Relaxed structures from a DFT study of an adlayer of PF3 on Al-terminated Ni2Al3(10-11)

They can include metastable forms and reference structures, such as a clean host or a free molecule. Learned potentials proposed many of the starting structures, and made any amorphous part.

A slab (Al60F12Ni30P4), relaxed in rev-vdW-DF2 with the first 50 atoms held:
106
Lattice="11.7163 0 0 -5.5533 10.3166 0 0 0 25" pbc="T T F"
Al 5.361 1.13 6
Al 1.908 3.193 6
Al -1.546 5.256 6
Al 6.716 7.32 6
Al 3.262 9.383 6
Al 2.685 0.572 6.107
Al 8.154 1.882 6.054
Al -0.769 2.635 6.107
Al 4.7 3.946 6.054
Al 7.493 4.698 6.107
Al 1.246 6.009 6.054
Al 4.039 6.762 6.107
Al -2.208 8.072 6.054
Al 0.585 8.825 6.107
Al 6.055 10.136 6.054
Ni 9.837 0.777 7.418
Ni 6.383 2.841 7.418
Ni 2.929 4.904 7.418
Ni -0.524 6.967 7.418
Ni -3.978 9.031 7.418
Ni 7.162 0.221 7.528
Ni 3.708 2.284 7.528
Ni 0.254 4.348 7.528
Ni -3.2 6.411 7.528
Ni 5.063 8.474 7.528
Al 2.598 0.427 8.839
Al -0.856 2.49 8.839
Al 7.407 4.553 8.839
Al 3.953 6.617 8.839
Al 0.499 8.68 8.839
Al 5.391 1.179 8.892
Al 8.184 1.932 8.946
Al 1.937 3.243 8.892
Al 4.73 3.995 8.946
Al -1.517 5.306 8.892
Al 1.276 6.059 8.946
Al 6.746 7.369 8.892
Al -2.178 8.122 8.946
Al 3.292 9.433 8.892
Al 6.085 10.185 8.946
Ni 7.074 0.074 10.257
Ni 3.62 2.138 10.257
Ni 0.166 4.201 10.257
Ni -3.287 6.264 10.257
Ni 4.975 8.328 10.257
Ni 0.945 1.582 10.366
Ni 9.207 3.645 10.366
Ni 5.753 5.708 10.366
Ni 2.299 7.771 10.366
Ni -1.155 9.835 10.366
Al 2.639 0.474 11.726
Al 8.083 1.797 11.718
Al -0.864 2.48 11.676
Al 1.961 3.33 11.693
Al 4.651 3.844 11.684
Al 7.409 4.566 11.71
Al 1.193 5.931 11.681
Al 3.958 6.643 11.691
Al 6.791 7.438 11.682
Al -2.238 7.97 11.687
Al 0.521 8.707 11.729
Al 3.315 9.506 11.73
Al 5.998 10.044 11.656
Al 5.45 1.218 11.77
Al -1.481 5.353 11.77
Ni 0.865 1.397 13.119
Ni 9.123 3.512 13.132
Ni 5.657 5.587 13.132
Ni 2.993 4.996 13.154
Ni 2.208 7.621 13.213
Ni -3.894 9.106 13.167
Ni -1.249 9.68 13.162
Ni 9.862 0.888 13.253
Ni 6.424 2.95 13.293
Ni -0.442 7.028 13.28
Al 2.165 2.996 14.324
Al 6.743 7.393 14.294
Al 4.976 1.393 14.422
Al -0.627 2.648 14.408
Al 3.423 9.349 14.4
Al 7.452 4.81 14.5
Al -1.496 5.211 14.527
Al 4.105 6.821 14.489
Al 0.556 8.842 14.496
Al 5.969 9.986 14.488
Al 2.584 0.389 14.618
Al 4.634 3.996 14.616
Al 1.212 5.748 14.574
Al -2.266 7.863 14.614
Al 8.136 1.914 14.726
P 7.009 0.139 16.157
F 5.325 1.08 16.222
F -0.79 2.571 16.235
F 1.99 3.191 16.213
F 4.087 6.731 16.243
F -1.755 8.226 16.227
F 3.113 9.459 16.222
P 9.261 3.603 16.338
F 7.354 4.676 16.273
F -5.486 10.278 16.339
P 2.902 4.816 16.37
P -3.751 9.951 16.861
F 1.368 10.301 17.738
F 1.856 0.916 17.829
F 9.273 3.565 17.938
F 2.893 4.726 17.974

A slab (Al60F12Ni30P4), relaxed in rev-vdW-DF2 with the first 50 atoms held:
106
Lattice="11.7163 0 0 -5.5533 10.3166 0 0 0 25" pbc="T T F"
Al 5.361 1.13 6
Al 1.908 3.193 6
Al -1.546 5.256 6
Al 6.716 7.32 6
Al 3.262 9.383 6
Al 2.685 0.572 6.107
Al 8.154 1.882 6.054
Al -0.769 2.635 6.107
Al 4.7 3.946 6.054
Al 7.493 4.698 6.107
Al 1.246 6.009 6.054
Al 4.039 6.762 6.107
Al -2.208 8.072 6.054
Al 0.585 8.825 6.107
Al 6.055 10.136 6.054
Ni 9.837 0.777 7.418
Ni 6.383 2.841 7.418
Ni 2.929 4.904 7.418
Ni -0.524 6.967 7.418
Ni -3.978 9.031 7.418
Ni 7.162 0.221 7.528
Ni 3.708 2.284 7.528
Ni 0.254 4.348 7.528
Ni -3.2 6.411 7.528
Ni 5.063 8.474 7.528
Al 2.598 0.427 8.839
Al -0.856 2.49 8.839
Al 7.407 4.553 8.839
Al 3.953 6.617 8.839
Al 0.499 8.68 8.839
Al 5.391 1.179 8.892
Al 8.184 1.932 8.946
Al 1.937 3.243 8.892
Al 4.73 3.995 8.946
Al -1.517 5.306 8.892
Al 1.276 6.059 8.946
Al 6.746 7.369 8.892
Al -2.178 8.122 8.946
Al 3.292 9.433 8.892
Al 6.085 10.185 8.946
Ni 7.074 0.074 10.257
Ni 3.62 2.138 10.257
Ni 0.166 4.201 10.257
Ni -3.287 6.264 10.257
Ni 4.975 8.328 10.257
Ni 0.945 1.582 10.366
Ni 9.207 3.645 10.366
Ni 5.753 5.708 10.366
Ni 2.299 7.771 10.366
Ni -1.155 9.835 10.366
Al 2.619 0.444 11.707
Al 5.45 1.229 11.742
Al 8.108 1.805 11.655
Al -0.849 2.494 11.691
Al 1.958 3.298 11.742
Al 4.64 3.838 11.693
Al 7.407 4.561 11.691
Al -1.478 5.371 11.715
Al 1.198 5.933 11.657
Al 3.958 6.643 11.707
Al 6.785 7.414 11.742
Al -2.251 7.993 11.658
Al 3.308 9.508 11.742
Al 5.989 10.032 11.693
Al 0.536 8.742 11.763
Ni 0.87 1.43 13.12
Ni 5.655 5.57 13.121
Ni 9.906 0.875 13.235
Ni 6.437 2.947 13.235
Ni 9.12 3.499 13.157
Ni 2.99 4.949 13.203
Ni -0.471 7.057 13.172
Ni 2.186 7.623 13.194
Ni -3.967 9.105 13.203
Ni -1.231 9.664 13.193
Al 5.091 1.364 14.404
Al 2.112 3.046 14.441
Al -1.504 5.328 14.424
Al 6.489 7.431 14.44
Al 3.597 9.256 14.404
Al 2.683 0.4 14.51
Al 8.06 1.724 14.457
Al -0.742 2.764 14.47
Al 7.594 4.783 14.471
Al 1.151 5.656 14.472
Al 3.889 6.678 14.511
Al -2.472 7.823 14.475
Al 4.715 3.967 14.669
Al 0.474 8.638 14.714
Al 6.067 10.159 14.669
P 7.092 0.103 16.125
F 5.432 1.079 16.204
F -0.936 2.525 16.231
F 7.474 4.498 16.232
F 3.185 9.42 16.205
F 2.526 0.337 16.333
F 1.245 5.932 16.261
F 3.907 6.509 16.333
F -2.277 8.038 16.26
P 0.879 1.394 16.419
P 5.618 5.559 16.421
P -0.515 6.976 16.426
F 7.093 0.104 17.714
F 0.683 1.119 17.985
F 5.467 5.252 17.985
F -0.338 7.268 17.998

A slab (Al60F15Ni30P5), relaxed in rev-vdW-DF2 with the first 50 atoms held:
110
Lattice="11.7163 0 0 -5.5533 10.3166 0 0 0 25" pbc="T T F"
Al 5.361 1.13 6
Al 1.908 3.193 6
Al -1.546 5.256 6
Al 6.716 7.32 6
Al 3.262 9.383 6
Al 2.685 0.572 6.107
Al 8.154 1.882 6.054
Al -0.769 2.635 6.107
Al 4.7 3.946 6.054
Al 7.493 4.698 6.107
Al 1.246 6.009 6.054
Al 4.039 6.762 6.107
Al -2.208 8.072 6.054
Al 0.585 8.825 6.107
Al 6.055 10.136 6.054
Ni 9.837 0.777 7.418
Ni 6.383 2.841 7.418
Ni 2.929 4.904 7.418
Ni -0.524 6.967 7.418
Ni -3.978 9.031 7.418
Ni 7.162 0.221 7.528
Ni 3.708 2.284 7.528
Ni 0.254 4.348 7.528
Ni -3.2 6.411 7.528
Ni 5.063 8.474 7.528
Al 2.598 0.427 8.839
Al -0.856 2.49 8.839
Al 7.407 4.553 8.839
Al 3.953 6.617 8.839
Al 0.499 8.68 8.839
Al 5.391 1.179 8.892
Al 8.184 1.932 8.946
Al 1.937 3.243 8.892
Al 4.73 3.995 8.946
Al -1.517 5.306 8.892
Al 1.276 6.059 8.946
Al 6.746 7.369 8.892
Al -2.178 8.122 8.946
Al 3.292 9.433 8.892
Al 6.085 10.185 8.946
Ni 7.074 0.074 10.257
Ni 3.62 2.138 10.257
Ni 0.166 4.201 10.257
Ni -3.287 6.264 10.257
Ni 4.975 8.328 10.257
Ni 0.945 1.582 10.366
Ni 9.207 3.645 10.366
Ni 5.753 5.708 10.366
Ni 2.299 7.771 10.366
Ni -1.155 9.835 10.366
Al 8.098 1.788 11.642
Al 4.644 3.851 11.642
Al 1.19 5.915 11.642
Al -2.264 7.978 11.642
Al 5.998 10.041 11.642
Al 2.601 0.432 11.685
Al -0.853 2.495 11.685
Al 7.41 4.559 11.685
Al 3.956 6.622 11.685
Al 0.502 8.685 11.685
Al 5.418 1.226 11.762
Al 1.965 3.289 11.762
Al -1.489 5.353 11.762
Al 6.773 7.416 11.762
Al 3.319 9.479 11.762
Ni 9.861 0.816 13.197
Ni 0.877 1.469 13.152
Ni 6.406 2.879 13.197
Ni 9.14 3.532 13.152
Ni 2.953 4.942 13.197
Ni 5.686 5.596 13.151
Ni -0.501 7.006 13.197
Ni 2.232 7.659 13.152
Ni -3.955 9.069 13.197
Ni -1.222 9.722 13.152
Al 8.118 1.821 14.44
Al 4.664 3.886 14.44
Al 1.21 5.948 14.44
Al -2.244 8.011 14.44
Al 6.018 10.075 14.44
Al 2.607 0.442 14.46
Al -0.846 2.506 14.461
Al 7.416 4.569 14.461
Al 3.962 6.632 14.461
Al 0.508 8.696 14.461
Al 5.373 1.147 14.606
Al 1.918 3.211 14.607
Al -1.535 5.274 14.606
Al 6.727 7.337 14.607
Al 3.272 9.401 14.606
F 2.589 0.401 16.239
F -0.864 2.462 16.239
F 7.397 4.527 16.239
F 3.945 6.59 16.239
F 0.49 8.653 16.239
P 7.117 0.13 16.321
F 8.107 1.793 16.275
P 3.662 2.194 16.318
F 4.653 3.856 16.275
P 0.211 4.256 16.322
F 1.201 5.919 16.275
P -3.246 6.321 16.32
F -2.255 7.983 16.275
P 5.018 8.383 16.32
F 6.009 10.045 16.275
F 7.14 0.117 17.926
F 3.682 2.181 17.923
F 0.242 4.238 17.926
F -3.229 6.311 17.925
F 5.047 8.366 17.924
